We ran r2SCAN on interstitial Br in Ru [P63/mmc] (most stable site, Br next to 4 Ru) and found that its Bader charge on Br is -0.15 e and its bromine atomic volume V from Bader partitioning is 12.7 Å³.

We ran r2SCAN on r2SCAN+rVV10 geometries on a Br atom (bonded to 3 F, and to O of the surface) of intact adsorbed BrF3 on hydroxylated α-Al2O3(0001) (15.3 bridging OH/nm²) (at a coverage of 0.73/nm²) and found that its net Bader charge of the bromine atom in the ground state is 1.44 e.